First-principles data

According to dielectric-dependent r2SCAN hybrid on r2SCAN geometries, the undissociated screw dislocation in AlAs [F-43m, no. 216] (Burgers vector 1/2⟨110⟩, line along ⟨110⟩, core structure: shuffle set, in the middle of a six-membered ring, dipole array with cores 20 Å apart) (remark: the same calculation in r2SCAN missed its lab check; the lowest core is split in two, so its energy depends on the cell; the structures' cores lie at unlike spacings) has a core energy relative to the lowest-energy core structure in r2SCAN of 0.020 eV/Å.
At the r²SCAN level, the undissociated screw dislocation in InP [F-43m, no. 216] (Burgers vector 1/2⟨110⟩, line along ⟨110⟩, core structure: shuffle set, in the middle of a six-membered ring, dipole array with cores 20 Å apart) (remark: this method missed its lab check; the lowest core is split in two, so its energy depends on the cell) shows a core energy relative to the lowest-energy core structure in r2SCAN of 0.021 eV/Å.